{"formula": "Mg2In5Ga", "sg": "Cmcm", "xc": "DFT-r2SCAN", "reflectance (λ = 450 nm) [%]": 87, "reflectance (λ = 550 nm) [%]": 87, "reflectance (λ = 633 nm) [%]": 86, "reflectance (λ = 650 nm) [%]": 86}
{"formula": "HoMnGe", "sg": "Pnma", "xc": "DFT-r2SCAN", "reflectance (λ = 450 nm) [%]": 47, "reflectance (λ = 550 nm) [%]": 44, "reflectance (λ = 633 nm) [%]": 43, "reflectance (λ = 650 nm) [%]": 45}
{"formula": "Y3ScPd12", "sg": "P4/mmm", "xc": "DFT-r2SCAN", "reflectance (λ = 450 nm) [%]": 61, "reflectance (λ = 550 nm) [%]": 52, "reflectance (λ = 633 nm) [%]": 46, "reflectance (λ = 650 nm) [%]": 45}
{"formula": "Ag2CuTeSe4", "sg": "I-4", "xc": "r2SCAN+rVV10", "reflectance (λ = 450 nm) [%]": 35, "reflectance (λ = 550 nm) [%]": 38, "reflectance (λ = 633 nm) [%]": 43, "reflectance (λ = 650 nm) [%]": 44}
{"formula": "Y2RhAuC", "sg": "P4/mmm", "xc": "DFT-r2SCAN", "reflectance (λ = 450 nm) [%]": 50, "reflectance (λ = 550 nm) [%]": 50, "reflectance (λ = 633 nm) [%]": 45, "reflectance (λ = 650 nm) [%]": 45}
{"formula": "cubic Laves phase LuIr2", "xc": "DFT-r2SCAN", "reflectance (λ = 450 nm) [%]": 65, "reflectance (λ = 550 nm) [%]": 67, "reflectance (λ = 633 nm) [%]": 65, "reflectance (λ = 650 nm) [%]": 64}
{"formula": "Ag6Sn", "sg": "R-3m", "xc": "DFT-r2SCAN", "reflectance (λ = 450 nm) [%]": 61, "reflectance (λ = 550 nm) [%]": 64, "reflectance (λ = 633 nm) [%]": 70, "reflectance (λ = 650 nm) [%]": 72}
{"formula": "La3Ir2Zn4", "sg": "C2/m", "xc": "DFT-r2SCAN", "reflectance (λ = 450 nm) [%]": 51, "reflectance (λ = 550 nm) [%]": 48, "reflectance (λ = 633 nm) [%]": 53, "reflectance (λ = 650 nm) [%]": 55}